DFT results

| compound | symmetry | theory | result |
|---|---|---|---|
| Cd₅TeS₄ | P3m1 | r2SCAN+rVV10 | C11 79.2 GPa; C12 49.1 GPa; C13 42.6 GPa; C33 87.5 GPa; C44 12.1 GPa; C14 -1.1 GPa |
| KRuRhAs₂ | I4̄m2 | DFT-r2SCAN | maximum ρλ over the transport axes 120 ×10⁻¹⁶ Ω m² |
| K₂HoScTe₄ | P2/m | r2SCAN+rVV10 shifted to the HSE06 gap | zero-frequency electronic refractive index 2.58; high-frequency relative permittivity 6.63; n(589 nm) 3.00; birefringence Δn at long wavelengths 0.220; birefringence at a wavelength of 589 nm 0.494; lowest photon energy with direct absorption coefficient α_dir ≥ 1 μm⁻¹ 2.32 eV |
| LaYMg₆ | R3̄m | DFT-r2SCAN | La 5d orbital occupancy per atom 3.6; La 5d-band center vs. E_F (occupied states) -1.49 eV; La 4f orbital occupancy per atom 0.1; La 4f-band center vs. E_F (occupied states) -0.78 eV; Y 4d orbital occupancy per atom 3.1; Y 4d-band center vs. E_F (occupied states) -1.37 eV |
| Sr₂Ga₂Al | C2/m | DFT-r2SCAN | C44 35.5 GPa; C55 29.4 GPa; C66 24.0 GPa; C15 -4.7 GPa; C25 1.0 GPa; C35 -13.9 GPa |
| SrScS₂F | P4/mmm | r2SCAN + spin-orbit coupling | spin-splitting energy ΔE (VB) 0.00 meV; coefficient α of the SOC-induced valence-band spin splitting 0.00 eV Å; CB spin splitting 0.00 meV; conduction-band spin-splitting coefficient α 0.00 eV Å |
| MgCr₆Ge₆ | Amm2 | DFT-r2SCAN | C11 242 GPa; C12 41.2 GPa; C13 52.8 GPa; C22 155 GPa; C23 30.8 GPa; C33 172 GPa |
| ZrCoIrIn | F4̄3m | DFT-r2SCAN | shear modulus 74.3 GPa; elastic modulus 195 GPa; Poisson's ratio 0.31; ρ 11.5 g/cc; bulk modulus under hydrostatic loading 174 GPa; A_U 0.55 |
| La2TiZnAs2O2 | P-4m2 | DFT-r2SCAN | magnetization M 0.0 Bohr magnetons per atom |
| Ca₅MgCu₂ | Immm | DFT-r2SCAN | C11 31.3 GPa; C12 18.2 GPa; C13 20.1 GPa; C22 47.9 GPa; C23 17.0 GPa; C33 40.1 GPa |
| PbN₂I₂ | C2/m | r2SCAN shifted to the HSE06 gap + spin-orbit coupling | calculated excess of the optical onset over the energy gap 0.19 eV; lowest photon energy with direct absorption coefficient α_dir ≥ 10 μm⁻¹ 2.70 eV; direct-transition absorption coefficient α(589 nm) 0.00 per μm; maximum theoretical PV efficiency for a 0.5-micrometer-thick absorber (direct absorption only) 9.0 % |
| Sc₃Rh₃Ge₂Si | P6̄2m | DFT-r2SCAN | scandium electric field gradient (V_zz) 0.52 ×10²¹ V/m²; EFG asymmetry parameter η at the Sc site 0.67; magnitude of the Sc quadrupole coupling constant 2.78 MHz; highest Sc NQR frequency 0.568 MHz; rhodium electric field gradient (V_zz) 2.08 ×10²¹ V/m²; EFG asymmetry parameter η at the Rh site 0.21 |